formula & space group & case & functional & calculated energy band gap [eV] \\
\hline
plumboselite (Pb$_3$SeO$_5$) & Cmc2$_1$, no. 36 & freestanding sheet, 1 layer & HISS & 4.52 \\
YPt2Ge & P63/mmc & (11-20) surface, 10.8 Å film & r²SCAN & 0.00 \\
Cu$_2$GeTe$_3$ & Cm, no. 8 & - & HSEsol & 0.00 \\
Ba3MoWO9 & R3c & - & PBEsol & 2.99 \\